MgCdPCl (space group I212121, #24), Ge on the P site, 1 in 8 by PBE0@PBE (remark: doubtful) -> calculated largest gap near EF 1.909 eV